Simulation summary

Within r2SCAN+D3(BJ)-ATM, LiHgB₂C₂ [No. 164] (under 6 GPa) is found to have a DOS near EF (about ±0.2 eV) of 0.221 states/eV per atom.